DFT results

m-ZrO$_2$ (space group P21/c) with substitutional Al at 6.25% and Ce at 3.12% of cation sites plus charge-compensating vacancies at 1.56% of O sites, fully relaxed, single Zr$_{29}$Al$_2$CeO$_{63}$ SQS
functional: r2SCAN+rVV10
mean static permittivity (at fixed strain): 20.3
lowest principal static permittivity (at fixed strain): 17.4
middle principal static permittivity (at fixed strain): 21.6
highest principal static permittivity (at fixed strain): 22.1

anatase TiO$_2$:P,N (1 P replacing Ti, 1 N replacing O, 8-formula-unit cell), space group P1, lowest-energy configuration sampled, fully relaxed at zero pressure, a ≤ b in the parent anatase frame, single domain, strain held fixed, 0 K
functional: PBEsol
remark: the same calculation in r2SCAN+rVV10 missed its lab check; the cell is polar, so this may be a frozen ferroelectric's response
mean static permittivity: 42.3
static permittivity along a: 51.6
static permittivity along b: 52.5
static permittivity along c: 22.7

ZrO$_2$:Ti (Pca2₁, Ti on 3.12% of cation sites), fully relaxed, single Zr$_{31}$TiO$_{64}$ SQS
functional: PBEsol
mean static permittivity (at fixed strain): 27.7
static permittivity along the long axis a (at fixed strain): 23.6
static permittivity along b (at fixed strain): 30.5
static permittivity along the polar axis c (at fixed strain): 29.0

P21/c ZrO$_2$ with 3.12% of the cations replaced by Mg, charge-balanced by O vacancies at 1.56% site concentration, +2% biaxial strain relative to the polar phase's (001) plane, lowest-energy orientation for this phase, one Zr$_{31}$MgO$_{63}$ SQS cell
functional: r2SCAN+rVV10
remark: not checked against measurements
mean static permittivity (at fixed strain): 19.2
static permittivity normal to the film (at fixed strain, with its long axis in the film's plane and its twofold axis in the film's plane): 21.3
mean optical permittivity: 4.78
lowest principal static permittivity (at fixed strain): 16.4
middle principal static permittivity (at fixed strain): 19.7
highest principal static permittivity (at fixed strain): 21.3

polar orthorhombic (Pca21) ZrO$_2$ with 6.25% Ce on the cation sites, the dopants filling adjacent cation planes in turn, normal to the b axis, supercell of Zr$_{30}$Ce$_2$O$_{64}$, σ$_{ij}$ = 0 for all components
functional: r2SCAN+rVV10
mean static permittivity (at fixed strain): 26.4
static permittivity along the long axis a (at fixed strain): 22.3
static permittivity along b (at fixed strain): 27.9
static permittivity along the polar axis c (at fixed strain): 28.9

rutile cell of 8 TiO$_2$ formula units in which 1 Al and 1 Ta occupy Ti sites, (101) film commensurately strained to a IrO$_2$ substrate, minimum-energy configuration among those examined, P1, ideal rutile crystal axes, single domain, 0 K, all strains held constant
functional: PBEsol
remark: the same calculation in r2SCAN+rVV10 missed its lab check; for one orientation of the dopants; undoped rutile TiO2 comes out much too soft
mean static permittivity: 115
static permittivity normal to the film: 128
static permittivity along a: 140
static permittivity along b: 104
static permittivity along c: 102

t-phase Hf$_{0.5}$Zr$_{0.5}$O$_2$ (P42/nmc) with 6.25% Sc (cation-site basis) and 1.56% compensating O vacancies (O-site basis), -3% biaxial strain relative to the polar phase's (111) plane, lowest-energy orientation for this phase, one Hf$_{15}$Zr$_{15}$Sc$_2$O$_{63}$ SQS cell
functional: r2SCAN+rVV10
remark: this method missed its lab check; the tetragonal cell is distorted, and is tetragonal only on average
mean static permittivity (at fixed strain): 21.4
static permittivity normal to the film (at fixed strain, with its fourfold axis at about 55° to the film's normal): 18.1
lowest principal static permittivity (at fixed strain): 16.4
middle principal static permittivity (at fixed strain): 20.9
highest principal static permittivity (at fixed strain): 26.9

rutile-type TiO$_2$ with 1 Sn substituted for Ti per 8 formula units, (110) thin film strained to match MoO$_2$ in plane, Cm phase, a ≤ b in the ideal rutile setting, single-domain state at 0 K, clamped (constant strain)
functional: LDA
remark: the same calculation in r2SCAN+rVV10 missed its lab check; the cell is polar, so this may be a frozen ferroelectric's response; undoped rutile TiO2 comes out much too soft
mean static permittivity: 57.0
static permittivity normal to the film: 69.2
static permittivity along a: 50.0
static permittivity along b: 50.0
static permittivity along c: 70.9

tetragonal P42/nmc ZrO$_2$ co-doped with Sc on 3.12% of cation sites and Cl on 1.56% of anion sites, fully relaxed, single Zr$_{31}$ScO$_{63}$Cl SQS
functional: r²SCAN
remark: the same calculation in r2SCAN+rVV10 missed its lab check; the tetragonal cell is distorted, and is tetragonal only on average; functionals disagree widely; the atoms moved further after the cell was relaxed, which leaves some stress
mean static permittivity (at fixed strain): 35.8
lowest principal static permittivity (at fixed strain): 18.1
middle principal static permittivity (at fixed strain): 44.3
highest principal static permittivity (at fixed strain): 45.1

monoclinic (P21/c) ZrO2 with Si on 6.25% of the cation sites, clamped to the polar phase's (001) plane at -1% biaxial strain, in its own lowest orientation, one quasi-random Zr30Si2O64 cell
functional: r2SCAN+rVV10
remark: not checked against measurements; the monoclinic phase is strongly distorted
mean static permittivity (at fixed strain): 19.0
static permittivity normal to the film (at fixed strain, with its long axis along the film's normal and its twofold axis in the film's plane): 17.1
mean optical permittivity: 4.75
lowest principal static permittivity (at fixed strain): 16.6
middle principal static permittivity (at fixed strain): 18.3
highest principal static permittivity (at fixed strain): 22.1

monoclinic (P21/c) ZrO2 with Ti on 12.5% of the cation sites, clamped to the polar phase's (111) plane at +2% biaxial strain, in its own lowest orientation, one quasi-random Zr28Ti4O64 cell
functional: r²SCAN
remark: not checked against measurements
mean static permittivity (at fixed strain): 25.2
static permittivity normal to the film (at fixed strain, with its long axis at about 55° to the film's normal, its twofold axis at about 55° to the film's normal and the normal within its obtuse angle): 26.9
mean optical permittivity: 5.23
lowest principal static permittivity (at fixed strain): 19.0
middle principal static permittivity (at fixed strain): 27.6
highest principal static permittivity (at fixed strain): 29.1

Hf$_{0.5}$Zr$_{0.5}$O$_2$:Ca (Pca2₁, 6.25% cation-site substitution, 3.12% of O sites vacant for charge balance), fully relaxed, single Hf$_{15}$Zr$_{15}$Ca$_2$O$_{62}$ SQS
functional: r²SCAN
mean static permittivity (at fixed strain): 23.4
static permittivity along the long axis a (at fixed strain): 20.5
static permittivity along b (at fixed strain): 24.1
static permittivity along the polar axis c (at fixed strain): 25.8